We ran HSEsol on ScPt2Ga [P63/mmc] and found that its calculated E_gap is 0.00 eV.